First-principles data

We ran HSE06 on an In vacancy near the interface of pseudomorphic In0.5Ga0.5As on InP(001) (3.7 Å into the InP from interface 1, at a site bonded to 4 P) (remark: one site in one model; this method missed its lab check) and found that its isotropic P-31 hyperfine coupling of the atom with the most spin (charge state -2) is 269.1 MHz.